Formula  Symmetry  Case  Functional  Remark  Result
LaFeGa<sub>5</sub>Ge  P4mm  -  DFT (r2SCAN)  -  volume per atom 18.7 Å3/atom
Ca<sub>6</sub>NbO<sub>8</sub>  Fm-3m  -  DFT (r2SCAN)  -  ΔE<sub>f</sub> -3.14 eV atom⁻¹
Ga2Co2Mn2YGe2  I4mm, tetragonal  -  DFT (r2SCAN)  not an altermagnet  maximum spin polarization of the current over all directions 0.00 %; maximum altermagnetic spin splitting 0.00 eV; average AM spin splitting 0.000 eV
Zr4TaWTc4C5  Pma2  -  DFT (PBEsol)  -  magnetic moment per atom 0.00 Bohr magnetons per atom
PbCu<sub>6</sub>O<sub>8</sub>  Fm-3m  -  r2SCAN+U  -  maximum atomic magnetic moment μ<sub>max</sub> 0.62 μ_B; spontaneous magnetization 0.00 T; energy of the lowest non-ferromagnetic order relative to the ferromagnetic state -52 meV per magnetic atom
ScIr6Sn  Fm-3m  (110) surface  DFT (r2SCAN)  -  work function Φ 4.52 eV
TiNb<sub>4</sub>Te<sub>2</sub>S<sub>6</sub> (0001) surface  P6<sub>3</sub>/mmc  -  DFT (PBEsol)  -  work function Φ 3.75 eV
NiScGa<sub>2</sub>S<sub>5</sub>  P3m1  double counting: fixed, bands: pbesol, kelvin: 600  PBEsol+DMFT at 600 K with a fixed double counting, paramagnetic  -  DMFT spectral gap in the paramagnetic state 0.0 eV; correlation-induced mass enhancement calculated with DMFT 3.05; Sommerfeld coefficient γ per formula unit from DMFT 18.0 mJ/(mol K²); largest long-lived local moment along one axis in paramagnetic DMFT 0.56 μ_B; largest equal-time local moment along one axis in DMFT 1.05 μ_B